Simulation summary

1. Mo2 Nb1 Ta2 (C2/m): r2SCAN meta-GGA N(E$_F$) including spin-orbit coupling 0.75 per eV per atom